{"compound": "CaBaLi2H6", "space_group": "Cm, #8", "method": "r²SCAN", "density [g/cc]": 2.86, "energy relative to competing phases [meV per atom]": 39, "cohesive energy per atom [eV per atom]": 2.70}
{"compound": "IrZr2", "space_group": "I4/mmm, #139", "method": "PBE", "density [g/cc]": 10.66, "energy relative to competing phases [meV per atom]": 68, "cohesive energy per atom [eV per atom]": 7.19, "D(E_F) [per eV per atom]": 0.77}
{"compound": "KAg2AcCl6", "space_group": "P-1", "method": "r2SCAN+rVV10", "density [g/cc]": 4.72, "energy relative to competing phases [meV per atom]": 33, "cohesive energy per atom [eV per atom]": 3.80}
{"compound": "TaLaON2", "space_group": "Fmmm, #69", "method": "r2SCAN+rVV10", "density [g/cc]": 9.27, "energy relative to competing phases [meV per atom]": 47, "cohesive energy per atom [eV per atom]": 7.27}
{"compound": "KTaO3", "space_group": "Pm-3m", "experiment": "density 7.013 g/cm³ (perovskite type, X-ray cell volume)", "method": "r²SCAN", "density [g/cc]": 7.01, "energy relative to competing phases [meV per atom]": -92, "cohesive energy per atom [eV per atom]": 6.39}
{"compound": "TaO5P", "space_group": "P4/nmm, #129", "method": "PBEsol", "density [g/cc]": 5.82}
{"compound": "ReAlSi", "space_group": "P4/nmm", "method": "r²SCAN", "density [g/cc]": 9.91, "energy relative to competing phases [meV per atom]": -126, "cohesive energy per atom [eV per atom]": 5.74}
{"compound": "Ra2Ca(O2)3", "space_group": "C2/c", "method": "r2SCAN+rVV10", "density [g/cc]": 6.80, "energy relative to competing phases [meV per atom]": 57, "cohesive energy per atom [eV per atom]": 4.57}
{"compound": "AgLaSi", "space_group": "I41md, #109", "method": "PBEsol", "density [g/cc]": 6.63, "D(E_F) [per eV per atom]": 0.85}
{"compound": "NpNSe", "space_group": "P4/nmm, #129", "method": "r²SCAN", "density [g/cc]": 10.66, "energy relative to competing phases [meV per atom]": 74, "cohesive energy per atom [eV per atom]": 5.38, "D(E_F) [per eV per atom]": 0.26}
{"compound": "K5LiSc6Cl12F12", "space_group": "P21", "method": "r²SCAN", "density [g/cc]": 2.36, "energy relative to competing phases [meV per atom]": 15, "cohesive energy per atom [eV per atom]": 4.74}
{"compound": "Ni2MgSr2", "space_group": "P4/mbm, #127", "method": "r²SCAN", "density [g/cc]": 4.28, "energy relative to competing phases [meV per atom]": 206, "cohesive energy per atom [eV per atom]": 2.81, "D(E_F) [per eV per atom]": 0.59}
{"compound": "ZrNa2Br6", "space_group": "R-3, #148", "method": "rev-vdW-DF2", "density [g/cc]": 3.76, "energy relative to competing phases [meV per atom]": -11}
{"compound": "BaLa3PbBi", "space_group": "P4/nmm", "method": "PBE", "density [g/cc]": 7.11, "energy relative to competing phases [meV per atom]": 44, "cohesive energy per atom [eV per atom]": 3.95, "D(E_F) [per eV per atom]": 1.00}
{"compound": "layered perovskite Ta2SrK2O7", "method": "r²SCAN", "density [g/cc]": 6.16, "energy relative to competing phases [meV per atom]": -44, "cohesive energy per atom [eV per atom]": 6.28}
{"compound": "Si3BC3P", "space_group": "P3m1, #156", "method": "r²SCAN", "density [g/cc]": 3.15, "cohesive energy per atom [eV per atom]": 6.07}